Computed values

Within DFT (r2SCAN), an O atom (bonded to 1 In and 3 Zn; 3.35 Å from the defect) at an O vacancy with one H 2.1 Å away (charge -1; as H on metal; the missing O was bonded to 2 In and 2 Zn; the metals nearest to the vacant site are In at 1.4 Å, Zn at 2.2 Å, Zn at 2.6 Å, Zn at 2.7 Å and In at 2.7 Å) in amorphous In-Ga-Zn oxide (In:Ga:Zn = 5:1:6) (remark: such values missed their lab check; a learned potential made the glass; the structure isn't a minimum in HSE06; it may ionize in a larger cell; metals trap two of the electrons, and in HSE06 such forms are almost never as stable as charge +1) is found to have a C_Q(¹⁷O) of 1.45 MHz and an asymmetry ηQ of the quadrupole coupling tensor of 0.79.
Within transition-state theory on r2SCAN+rVV10, an individual Pt adatom on W(110) at +1.5% (tensile) in-plane biaxial strain (remark: not checked against measurements) is found to have a Γ_hop per path in the easiest direction at 25 °C of 17 s⁻¹, a Γ_hop per path in the easiest direction at 100 °C of 2200 s⁻¹, a Γ_hop per path in the easiest direction at 250 °C of 540000 s⁻¹ and a Γ_hop per path in the easiest direction at 400 °C of 1.1e+07 s⁻¹.
An In atom (bonded to 6 O; 2.47 Å from the defect) at an O vacancy with one H 6.8 Å away (charge +1; as H on metal; the missing O was bonded to 2 In, 1 Ga and 1 Zn; the metals nearest to the vacant site are Zn at 1.9 Å, In at 1.9 Å, Ga at 2.3 Å, In at 2.5 Å and In at 3.4 Å) in amorphous InGaZnO_x (In/Ga/Zn molar ratio 3/2/1) was studied in DFT (r2SCAN) (remark: such values missed their lab check, which had only other elements; a learned potential made the glass; includes a lasting rearrangement of the glass), where its ¹¹⁵In nuclear quadrupole coupling constant (C_Q) equals 188 MHz and its asymmetry ηQ of the quadrupole coupling tensor equals 0.78.
The point defect Tc_Zr in m-ZrO2 (charge +2, spin 1/2, about C1 symmetry, nucleus: O with 1 Tc at 1.81 Å and 2 Zr at 2.27 to 2.28 Å, 1.81 Å from the atom with the most spin) was studied in hybrid DFT (HSE06), where its principal component of A(¹⁷O) with the smallest absolute value equals 7.62 MHz, its ¹⁷O HFC principal value Aii (second largest in magnitude) equals 20.4 MHz, its ¹⁷O HFC principal value Aii (greatest in magnitude) equals -24.8 MHz and its core correction A1c to the ¹⁷O Fermi-contact hyperfine coupling equals 2.35 MHz.